DFT results

We ran rVV10 on CuC2N2Se2 (space group P-1) (on the lattice of CuC2N2S2) and found that its largest spin moment on one atom is 0.408 μB.